formula  space group  functional  lowest q = 0 optical phonon frequency ν_opt (minus sign if imaginary) [cm^-1]
Ga1 W1 Zn2  P4/mmm  GGA-PBEsol  128.3